Simulation summary

When CaLaPd2As2 (P-3m1) is calculated with LDA (remark: doubtful: it includes the strain energy of another functional's geometry), the formation energy is -1.12 eV/atom.

When Pb2Ge3 (C2/m) is calculated with SOGGA (remark: doubtful: it includes the strain energy of another functional's geometry), the formation energy is 0.25 eV/atom.

When hexagonal AlAs$_{3}$In$_{2}$ (P6$_{3}$22, No. 182) is calculated with rSCAN, the formation energy is -0.11 eV/atom.

When orthorhombic AuLaPdPt (Pmmm, No. 47) is calculated with PET-OMAD-S (machine-learned potential), the formation energy is -0.65 eV/atom.

We ran revTPSS on cubic Laves phase Pd$_{2}$Sr and found that its formation energy is -0.55 eV/atom.

We ran r²SCAN+D3(BJ) on KAgGa2S4 (I-42m) (remark: doubtful: it includes the strain energy of another functional's geometry) and found that its formation energy is -0.85 eV/atom.

We ran HSE06 on CaLa2Mg (P4mm) (remark: doubtful: it includes the strain energy of another functional's geometry) and found that its formation energy is -0.03 eV/atom.

When LiMgPdSn-type CoCrFeGa is calculated with PET-OMat-S (machine-learned potential), the formation energy is -0.04 eV/atom.

We ran r2SCAN on rhombohedral As$_{2}$BaTl$_{2}$ (R$\bar{3}$m, No. 166) and found that its formation energy is -0.56 eV/atom.

When hexagonal B$_{8}$InTa$_{3}$ (P6/mmm, No. 191) is calculated with r²SCAN-L (remark: doubtful: it includes the strain energy of another functional's geometry), the formation energy is -0.39 eV/atom.

When Ag2CdGeTe2Se2 (C2) is calculated with HSE06, the formation energy is -0.33 eV/atom.

When rhombohedral PtTeY$_{2}$ (R$\bar{3}$m, No. 166) is calculated with LDA (remark: doubtful: it includes the strain energy of another functional's geometry), the formation energy is -1.25 eV/atom.